Simulation summary

crystal	system	theory	remark	result
an extra Sb atom in amorphous WSi2	relaxed from the largest voids, mean over sites	r2SCAN meta-GGA	this method missed its lab check; a learned potential made the glass; other atoms move most in some hops; some hops don't start from their lowest state; single hops understate the barrier to diffusion	lowest hopping barrier (single jump) 1.21 eV; saddle-point solution energy of the lowest-barrier hop vs. bulk Sb 2.90 eV
interstitial Ga in amorphous Ti35Al15N50	largest-void insertion with ionic relaxation, mean of the per-site values	RPBE on r2SCAN geometries	the same calculation in r2SCAN missed its lab check; a learned potential made the glass; single hops understate the barrier to diffusion	lowest hopping barrier (single jump) 1.07 eV; saddle-point solution energy of the lowest-barrier hop vs. bulk Ga 2.71 eV
interstitial Ge in amorphous TaC	largest-void insertion with ionic relaxation, mean of the per-site values	RPBE on r2SCAN geometries	the same calculation in r2SCAN missed its lab check; a learned potential made the glass; the glass settled further at some sites; some hops don't start from their lowest state; single hops understate the barrier to diffusion	lowest hopping barrier (single jump) 1.39 eV
an extra Ge atom in amorphous W50Si20N30	relaxed from the largest voids, mean over sites	RPBE on r2SCAN geometries	the same calculation in r2SCAN missed its lab check; a learned potential made the glass; the glass settled further at some sites; some hops end in hardly any well; a lower path may be missing; other atoms move most in some hops; single hops understate the barrier to diffusion	lowest hopping barrier (single jump) 2.11 eV; saddle-point solution energy of the lowest-barrier hop vs. bulk Ge 2.68 eV
interstitial Ge in amorphous Cu50Zr50	largest-void insertion with ionic relaxation, mean of the per-site values	PBEsol on r2SCAN geometries	the same calculation in r2SCAN missed its lab check; a learned potential made the glass; other atoms move most in some hops; single hops understate the barrier to diffusion	lowest hopping barrier (single jump) 0.71 eV
interstitial Y in amorphous Ru80P20	largest-void insertion with ionic relaxation, mean of the per-site values	PBEsol on r2SCAN geometries	the same calculation in r2SCAN missed its lab check; a learned potential made the glass; some hops end in hardly any well; single hops understate the barrier to diffusion	lowest hopping barrier (single jump) 2.00 eV
an extra Sb atom in amorphous W64B20N16	relaxed from the largest voids, mean over sites	r2SCAN meta-GGA	this method missed its lab check; a learned potential made the glass; the glass settled further at some sites; other atoms move most in some hops; single hops understate the barrier to diffusion	lowest hopping barrier (single jump) 2.34 eV; saddle-point solution energy of the lowest-barrier hop vs. bulk Sb 4.77 eV
interstitial Ag in amorphous W64B20N16	largest-void insertion with ionic relaxation, mean of the per-site values	RPBE on r2SCAN geometries	the same calculation in r2SCAN missed its lab check; a learned potential made the glass; the glass settled further at some sites; other atoms move most in some hops; single hops understate the barrier to diffusion	lowest hopping barrier (single jump) 2.27 eV; saddle-point solution energy of the lowest-barrier hop vs. bulk Ag 4.26 eV